First-principles data

[optB86b-vdW] K2PdSe2 in Immm: magnetic moment = 0.00 μB/atom
[r²SCAN] Li4Ni3Zn3 in R-3m: density = 5.45 g/cm³, cohesive energy = 2.58 eV/atom, states at Fermi level = 0.439 per eV per atom
[r²SCAN] PtAsS in P-6m2: density = 4.52 g/cm³, energy above competing phases = 571 meV/atom, cohesive energy = 3.78 eV/atom, states at Fermi level = 0.34 per eV per atom
[DD-r2SCANH with spin-orbit coupling] zinc zirconate in R3c: excess of the least direct gap over the band gap by DD-r2SCANH = 0.00 eV